Calculated properties

[DFT (PBE)] CdZn2Se3 in P3m1, trigonal, (11-20) facet, 6.2 Å slab: mean distance to the nearest neighbour = 2.470 Å, distance between the film's outermost nuclei = 4.762 Å, shortest distance between two atoms = 2.415 Å
[DFT (PBE)] LiMgPdSn-type VFeCoSi, (110) facet, 4.0 Å slab: mean distance to the nearest neighbour = 2.284 Å, distance between the film's outermost nuclei = 2.066 Å, shortest distance between two atoms = 2.206 Å
[DFT (PBEsol)] Rh in Fm-3m, cubic, (001) facet, 20.9 Å slab: mean distance to the nearest neighbour = 2.661 Å, distance between the film's outermost nuclei = 18.83 Å, shortest distance between two atoms = 2.627 Å
[DFT (PBEsol)] WAlN2 in P3m1, (11-20) surface, 8.9 Å film: mean distance to the nearest neighbour = 1.879 Å, distance between the film's outermost nuclei = 7.685 Å, shortest distance between two atoms = 1.818 Å
[DFT (PBEsol)] TiSi in Cmmm, orthorhombic, (100) facet, 14.5 Å slab: mean distance to the nearest neighbour = 2.612 Å, distance between the film's outermost nuclei = 12.72 Å, shortest distance between two atoms = 2.587 Å
[DFT (PBE)] Ti in Fm-3m, (001) surface, 6.2 Å film: mean distance to the nearest neighbour = 2.799 Å, distance between the film's outermost nuclei = 3.806 Å, shortest distance between two atoms = 2.799 Å
[DFT (PBE)] ordered InP0.5As0.5 in P3m1, trigonal, (11-20) facet, 6.4 Å slab: mean distance to the nearest neighbour = 2.585 Å, distance between the film's outermost nuclei = 4.862 Å, shortest distance between two atoms = 2.529 Å
[DFT (PBEsol)] ordered Cd0.5Zn0.5S in R3m, rhombohedral, (11-20) facet, 5.9 Å slab: mean distance to the nearest neighbour = 2.325 Å, distance between the film's outermost nuclei = 4.410 Å, shortest distance between two atoms = 2.250 Å
[DFT (PBEsol)] Nb2C, (100) film, about 11 Å thick, with W for the outermost Nb: mean distance to the nearest neighbour = 2.122 Å, height between the outermost atoms = 9.152 Å, distance from a replaced site to the nearest atom of the rest of the film = 2.026 Å
[DFT (PBE)] HfPtGe2 in Pmn21, orthorhombic, (010) facet, 11.7 Å slab: mean distance to the nearest neighbour = 2.631 Å, distance between the film's outermost nuclei = 10.17 Å, shortest distance between two atoms = 2.559 Å
[DFT (PBEsol)] C14 Be2V, (10-10) facet, 7.5 Å slab: mean distance to the nearest neighbour = 2.194 Å, distance between the film's outermost nuclei = 6.203 Å, shortest distance between two atoms = 2.088 Å
[r2SCAN meta-GGA] PbSnO3 in Cmcm, orthorhombic, (110) facet, 12.4 Å slab: mean distance to the nearest neighbour = 2.102 Å, distance between the film's outermost nuclei = 11.27 Å, shortest distance between two atoms = 1.963 Å
[r2SCAN meta-GGA] TiNbN2 in I41/amd, tetragonal, (001) facet, 8.6 Å slab: mean distance to the nearest neighbour = 2.115 Å, distance between the film's outermost nuclei = 6.810 Å, shortest distance between two atoms = 2.029 Å
[PBE+D3(BJ)] Sb2SeTe2 in R3m, sheet, 3 layers: mean distance to the nearest neighbour = 2.962 Å, height between the outermost atoms = 26.80 Å, mean spacing of the layers = 9.779 Å
[r2SCAN meta-GGA] α-quartz-type BeF2, (0001) facet, 7.0 Å slab (remark: doubtful): mean distance to the nearest neighbour = 1.488 Å, distance between the film's outermost nuclei = 6.109 Å, shortest distance between two atoms = 1.401 Å
[DFT (PBE)] PtCuAl4 in I422, tetragonal, (100) facet, 12.3 Å slab: mean distance to the nearest neighbour = 2.535 Å, distance between the film's outermost nuclei = 10.77 Å, shortest distance between two atoms = 2.483 Å
[DFT (PBE)] TaW in Cmmm, orthorhombic, (010) facet, 9.2 Å slab: mean distance to the nearest neighbour = 2.746 Å, distance between the film's outermost nuclei = 6.962 Å, shortest distance between two atoms = 2.693 Å
[DFT (PBE)] Mo3SeS5, sheet: mean distance to the nearest neighbour = 2.426 Å, height between the outermost atoms = 3.290 Å, lattice constant a = 5.550 Å, mean distance from S to its 3 nearest neighbours = 2.412 Å, mean distance from Se to its 3 nearest neighbours = 2.543 Å
[PBE+D3(BJ)] ZrSnSe4 in C2/m, monoclinic, atomically thin sheet, 4 layers thick: mean distance to the nearest neighbour = 2.700 Å, height between the outermost atoms = 21.25 Å, mean spacing of the layers = 6.013 Å
[rVV10] CoC2N2S2 in C2/m, monoclinic, atomically thin sheet, thickness 1 layer: mean distance to the nearest neighbour = 1.410 Å, height between the outermost atoms = 3.030 Å, lattice constant a = 3.637 Å, lattice constant b = 10.29 Å
[DFT (PBEsol)] SbVSe4 in Imma, orthorhombic, (110) facet, 10.3 Å slab: mean distance to the nearest neighbour = 2.451 Å, distance between the film's outermost nuclei = 8.167 Å, shortest distance between two atoms = 2.313 Å
[DFT (PBEsol)] In2BrI in Amm2, (010) surface, 4.6 Å film: mean distance to the nearest neighbour = 3.010 Å, distance between the film's outermost nuclei = 2.960 Å, shortest distance between two atoms = 2.949 Å
[DFT (PBE)] HfTiTe3Se, atomically thin sheet: mean distance to the nearest neighbour = 2.708 Å, height between the outermost atoms = 3.635 Å, lattice constant a = 3.806 Å, lattice constant b = 6.610 Å, mean distance from Se to its 3 nearest neighbours = 2.596 Å, mean distance from Te to its 3 nearest neighbours = 2.853 Å
[r2SCAN meta-GGA] AgCd in Pm-3m, cubic, (110) facet, 9.4 Å slab: mean distance to the nearest neighbour = 2.912 Å, distance between the film's outermost nuclei = 7.572 Å, shortest distance between two atoms = 2.905 Å
[rVV10] HfSnSe2Te2 in P2/m, monoclinic, atomically thin sheet, 2 layers thick: mean distance to the nearest neighbour = 2.817 Å, height between the outermost atoms = 10.41 Å, mean spacing of the layers = 6.643 Å
[DFT (PBEsol)] stishovite (SiO2), (110) facet, 5.9 Å slab: mean distance to the nearest neighbour = 1.701 Å, distance between the film's outermost nuclei = 5.511 Å, shortest distance between two atoms = 1.662 Å
[DFT (PBE)] PtBi2 in I4/mmm, tetragonal, (100) facet, 8.5 Å slab: mean distance to the nearest neighbour = 2.882 Å, distance between the film's outermost nuclei = 6.707 Å, shortest distance between two atoms = 2.750 Å
[DFT (PBEsol)] MgGeAs2 in I-42d, tetragonal, (110) facet, 8.4 Å slab: mean distance to the nearest neighbour = 2.447 Å, distance between the film's outermost nuclei = 7.188 Å, shortest distance between two atoms = 2.321 Å
[DFT (PBEsol)] Ag in R-3m, rhombohedral, (0001) facet, 14.2 Å slab: mean distance to the nearest neighbour = 2.850 Å, distance between the film's outermost nuclei = 11.75 Å, shortest distance between two atoms = 2.850 Å
[DFT (PBEsol)] MnCo in P-6m2, hexagonal, (11-20) facet, 6.1 Å slab (remark: doubtful): mean distance to the nearest neighbour = 2.371 Å, distance between the film's outermost nuclei = 5.064 Å, shortest distance between two atoms = 2.348 Å
[r2SCAN meta-GGA] KYS2 in R-3m, (11-20) surface, 4.1 Å film: mean distance to the nearest neighbour = 2.736 Å, distance between the film's outermost nuclei = 2.363 Å, shortest distance between two atoms = 2.582 Å
[DFT (PBE)] epsilon-TaN in P-62m, hexagonal, (10-10) facet, 7.5 Å slab: mean distance to the nearest neighbour = 2.092 Å, distance between the film's outermost nuclei = 5.629 Å, shortest distance between two atoms = 2.055 Å